{"formula": "WCl5* → WCl4* + Cl* on Si-terminated tetragonal WSi2(112) with 6.4 Cl/nm² preadsorbed", "case": "1.24 nm² surface supercell", "xc": "rev-vdW-DF2", "remark": "the layer has a lower arrangement that the search missed; the saddle has no imaginary mode on a rigid slab; the surface itself rearranges; the layer rearranges into a lower form than its reference; may include a further rebuilding of the surface", "W-Cl bond length in the transition state (breaking bond) [Å]": 3.26, "Q_ads^TS (Bader, net) [e]": -1.08, "ΔZPE‡ (forward) [eV]": 0.01}